Calculated properties

## ZrTiCoGe [Pmc21]
PET-OMat-S (machine-learned potential) results
atomic volume: 16.4 Å^3/atom

## MoPdSe$_4$ [P2$_1$/c, No. 14]
revTPSS results
remark: doubtful: it includes the strain energy of another functional's geometry
E$_{mix}$ (ref. PdSe$_2$ and MoSe$_2$, both Pa$\bar{3}$): -67.04 meV per atom

## FePt$_2$Pd$_2$Ni$_3$ [P2/m, No. 10]
AM05 results
N(E) within ~0.4 eV of E$_F$: 1.282 states/eV per atom
spin polarization ratio near the Fermi energy: -52.99 %
maximum local spin moment: 3.048 μ_B

## Ag$_3$Cu(110) slab [P4/mmm, No. 123], film 6.0 angstroms in thickness
r2SCAN meta-GGA results
electron work function: 4.28 eV

## Hf$_2$ZrNbS$_8$ [P3m1, No. 156], N$_\text{S}$ (site 1 of 8), 1/24 substitution
vdW-DF2 results
N(E) within ~0.4 eV of E$_F$: 0.312 states/eV per atom

## D019 WIr$_3$, Ru$_\text{W}$, 1/6 substitution
SG4 results
N(E) within ~0.4 eV of E$_F$: 0.703 states/eV per atom

## Ga2Al3N5 [C2/m]
HSEsol results
remark: doubtful
directional harmonic mean hole mass ⟨1/m$_h$*⟩⁻¹: 0.659 m0

## Ca$_3$Mg$_6$Sb$_2$PAs$_3$ [P31m, No. 157]
DFT (PBEsol) results
E$_{mix}$ (ref. CaMg$_2$PAs and CaMg$_2$SbAs, both P3m1): 3.356 meV per atom
directional harmonic mean hole mass ⟨1/m$_h$*⟩⁻¹: 0.231 m0

## hexagonal YGaO$_3$ [P6$_3$cm, No. 185], Cu$_\text{Ga}$, 1/6 substitution
DD-r2SCANH results
calculated E$_{LUMO}$ − E$_{HOMO}$: 3.232 eV

## BaNi$_2$Ge [R$\bar{3}$m, No. 166]
r2SCAN meta-GGA results
formation energy: -0.38 eV/atom

## YWN$_2$ [Pnma, No. 62]
vdW-DF results
remark: doubtful: it includes the strain energy of another functional's geometry
formation energy: -1.31 eV/atom

## Ta$_2$Fe$_3$Co [P6$_3$/mmc, No. 194]
DFT (PBEsol) results
formation energy: -0.27 eV/atom

## Zr$_3$Fe$_2$Rh [P4/mmm, No. 123]
r2SCAN+rVV10 results
remark: doubtful: it includes the strain energy of another functional's geometry
formation energy: -0.33 eV/atom

## zinc-blende BeSe
DFT (PBEsol) results
atomic volume: 16.9 Å^3/atom

## Sr$_2$Ni$_3$(10$\bar{1}$0) slab [P$\bar{3}$m1, No. 164], film 3.5 angstroms in thickness
PBEsol+DMFT results
largest long-lived d-shell local moment in the paramagnetic state: 0.395 μ_B
instantaneous d-shell moment (maximum over sites): 0.985 μ_B
quasi-particle mass in units of the bare band mass: 2.485

## Fe3Al2Ge [P63/mmc], (10-10) surface, 12.6 Å film
HSE06 hybrid DFT results
net spin moment: 1.22 μ_B/atom

## perovskite YTiO3 [Pnma], Mo substituting for Ti, 1 in 8
r2SCAN meta-GGA results
remark: doubtful: differences from other cells or methods may come from unequal k-meshes, smearings or other settings
maximum local spin moment: 1.807 μ_B

## Hf3ZrS7Se [Pm], neutral S vacancy (site 4 of 7), 24-atom cell
DFT-LDA results
remark: doubtful
net spin magnetic moment per cell: 0.379 μ_B
maximum local spin moment: 0.030 μ_B

## ZrNbW$_2$N$_4$(11$\bar{2}$0) slab [P$\bar{6}$m2, No. 187], film 7.3 angstroms in thickness
DFT (PBEsol) results
electron work function: 4.10 eV

## Nb6Ta3Mo2Ti [Immm]
r2SCAN meta-GGA results
mean nearest-neighbour (NN) distance of tantalum for a coordination number of 8: 2.832 Å

## ZrAuAl2 [P4/mmm], Pt substituting for Au, 1 in 8
r2SCAN meta-GGA results
substitution energy E$_{sub}$: -0.98 eV

## In$_2$TeSe [P$\bar{3}$m1, No. 164]
PBEsol+D3(BJ) results
remark: doubtful: it includes the strain energy of another functional's geometry
formation energy: -0.28 eV/atom

## W$_5$Mo$_4$(100) slab [I4/mmm, No. 139], film 14.1 angstroms in thickness
HSE06 hybrid DFT results
remark: doubtful: it includes the strain energy of another functional's geometry
E$_{surf}$: 4.37 J/m²

## Cs2RbAsF6 [Fm-3m], (110) surface, 13.3 Å film
r2SCAN+rVV10 results
E$_{surf}$: 0.23 J/m²